Calculated properties

Pb2Ge3O8 (space group C2/m) / r²SCAN / calculated direct gap Eg,dir: 3.756 eV
La4N2O3 (space group C2/m), +0.8% biaxial strain in the (001) plane / PBEsol / calculated direct gap Eg,dir: 1.673 eV
NaSb3O4Br2 (space group Amm2) / HSE06 / calculated direct gap Eg,dir: 3.427 eV / hole effective mass (harmonic mean over directions): 0.962 mₑ
AgH₄WNTe₄ (space group I4̄) / rev-vdW-DF2 / calculated direct gap Eg,dir: 0.787 eV
CI₂Se₄ (space group Pna2₁), at 6 GPa / HSE06+D3 / calculated direct gap Eg,dir: 1.956 eV / hole effective mass (harmonic mean over directions): 1.451 mₑ
SrPtF₆ (space group Fm3̄m), +3% biaxial strain in the (001) plane / LDA / calculated direct gap Eg,dir: 2.410 eV
SrPb2SnTe4 (space group P4/mmm), +2.25% shear strain between [110] and [001] / HSE06 / calculated direct gap Eg,dir: 1.207 eV / hole effective mass (harmonic mean over directions): 0.177 mₑ
Sr₂HFBr₂ (space group P4̄m2), on the lattice of Ba2HFBr2 / HSE06 / calculated direct gap Eg,dir: 5.118 eV
Li2CuSbS4 (space group Pc), +2% biaxial strain in the (001) plane / HSE06 / calculated direct gap Eg,dir: 2.040 eV / median photon energy hν for optical transitions: 6.557 eV
P₃Cl₁₄Br (space group I4/m), -3% uniaxial strain along [110] / HSE06 / calculated direct gap Eg,dir: 2.890 eV
C6H4F4Br2As2 (space group P-1) / r2SCAN+D3(BJ) / calculated direct gap Eg,dir: 2.554 eV
In₂Ge₂O₇ (space group P4₃2₁2) / DSH / calculated direct gap Eg,dir: 5.076 eV [expt.: In2Ge2O7 (C2/m): band gap 4.43 eV]
InAl₃As₃P (space group Amm2), +1.5% shear strain between [100] and [001] / revTPSS / calculated direct gap Eg,dir: 1.171 eV
Ta3NbO10 (space group Cm), at 4 GPa / DD-PBE0 / calculated direct gap Eg,dir: 3.443 eV
PtN2O2 (space group R-3m), +1.2% uniaxial strain along [1-100] / HSE06+D3(BJ) / calculated direct gap Eg,dir: 3.821 eV / median photon energy hν for optical transitions: 7.103 eV
Cu₂ZnSnS₄ (space group Ama2) / SCAN+rVV10 (remark: doubtful: the gap is so narrow that the bands may be crossed or inverted) / calculated direct gap Eg,dir: 0.120 eV
BaCaTi₂O₆ (space group Pmm2), -1.2% biaxial strain in the (100) plane / evGW@r2SCAN / calculated direct gap Eg,dir: 4.886 eV
Mg3HgZnS5 (space group R3m), on the lattice of Cd3HgZnS5 / GW (G0W0 from r2SCAN) / calculated direct gap Eg,dir: 2.215 eV
CdMg₅S₆ (space group P3m1) / r²SCAN / calculated direct gap Eg,dir: 2.876 eV
C₁₀H₁₂N₂ (space group Cc), at 1.5 GPa / r2SCAN+D3(BJ) / calculated direct gap Eg,dir: 3.012 eV
CdAs₂ (space group Pna2₁) / HSE06 / calculated direct gap Eg,dir: 1.625 eV
SrPbCl₆ (space group R3̄m) / rVV10 / calculated direct gap Eg,dir: 0.557 eV
Sr₃In₂O₅Se (space group P4/mmm) / LDA / calculated direct gap Eg,dir: 0.812 eV
La₂SeO₅ (space group Aem2) / DD-RSH-CAM / calculated direct gap Eg,dir: 6.298 eV
K2MoO4 (space group Fd-3m), on the lattice of Ag2MoO4 / HSE06 / calculated direct gap Eg,dir: 6.516 eV
Pb₅SnS₃Te₃ (space group P3m1), -1.2% uniaxial strain along [0001] / HSE06 / calculated direct gap Eg,dir: 0.717 eV / strain energy: 0.681 meV atom⁻¹ / uniaxial normal stress (compression negative): -0.590 GPa
SnMoS₄, isolated sheet / HSEsol (remark: doubtful: the gap is so narrow that the bands may be crossed or inverted) / calculated direct gap Eg,dir: 0.371 eV
C₂H₄S₂ (space group Pna2₁), +2.25% shear strain between [010] and [100] / B3LYP (remark: doubtful: the cell may not be fully relaxed) / calculated direct gap Eg,dir: 3.674 eV
Cd₂Ge₃O₈ (space group C2/m) / RS-DDH / calculated direct gap Eg,dir: 4.220 eV
C₄H₇BrINS₂ (space group Cc), at 6 GPa / TASK / calculated direct gap Eg,dir: 2.965 eV
Ba₂TiSnO₆ (space group P4/mmm), +0.75% uniaxial strain along [001] / HSE06 / calculated direct gap Eg,dir: 3.478 eV
Sc₂GaAl₂N₅ (space group I4̄m2) / HSE06 / calculated direct gap Eg,dir: 3.352 eV